crystal	system	theory	remark	thermodynamically stable charge state for all Fermi levels in the gap of amorphous In2O3 [e]
O vacancy with added F near the amorphous HfO2/amorphous In2O3 interface	distance from interface 1 into the amorphous HfO2: 5.4 Å	r2SCAN meta-GGA	one site in one model; shallow levels aren't counted	1